{"compound": "FeCoPdAu", "space_group": "Pmmm", "method": "SevenNet-l3i5 (machine-learned potential)", "formation enthalpy [eV per atom]": 0.06}
{"compound": "Pt₃Zn₃AlPb", "space_group": "Amm2", "method": "PW91", "remark": "doubtful: it includes the strain energy of another functional's geometry", "formation enthalpy [eV per atom]": -0.32}